Simulation summary

| formula | system | theory | remark | result |
|---|---|---|---|---|
| bare Pt(111) | band of the Ru-O stretch of O bonded to Ru (one mode per cell) at the reacting site after the step RuO4 → RuO3* + O*, 1.1 nm² cell | r2SCAN+rVV10 | not checked against measurements; the product may have lower forms | IIR per cell (E ⊥ surface) 71 km/mol |
| α-cristobalite SiO₂(101) surface with 4.9 single silanol groups per nm² | band of the bend of OH bonded to Hf (the higher in wavenumber of 2 such; one mode per cell) at the reacting site before the step O-HfCl(OH)2* + H2O → O-Hf(OH)3* + HCl (earlier: HfCl4 binds at O-H and loses Cl as HCl, then H2O replaces the grafted group's Cl with OH, releasing HCl (twice)), 1.6 nm² cell | PBEsol | not checked against measurements; less sure, as it couples to atoms that were held | IIR per cell (E ⊥ surface) 3.4 km/mol |
| hydroxyl-terminated α-Al₂O₃(0001) (15.3 μ-OH/nm²) | band of the Al-O stretch of OH bonded to two Al (mixed with the bend of OH bonded to two Al; one mode per cell) at the reacting site after the step O-H* + SiPh(OMe)3 → O-SiPh(OMe)2* + MeOH, 1.4 nm² cell | PBEsol | not checked against measurements; the product may have lower forms; less sure, as it couples to atoms that were held; rough, from few k-points | in-plane infrared intensity Ix + Iy per cell 51 km/mol |
| InGaZnO₄ (amorphous, surface OH: 6.9 nm⁻²) | band of the Al-O stretch of OH bonded to Al (mixed with the Al-O stretch of O bonded to Al, Ga and Zn; the higher in wavenumber of 2 such; one mode per cell) at the reacting site after the step O-AlMe(OiPr)* + H2O → O-Al(OH)(OiPr)* + CH4 (earlier: AlMe2(OiPr) monomer binds at O-H and loses Me as CH4), 1.2 nm² cell | r2SCAN+rVV10 | not checked against measurements; one small patch, and a learned potential made the glass; the product may have lower forms | IIR per cell (E ⊥ surface) 120 km/mol |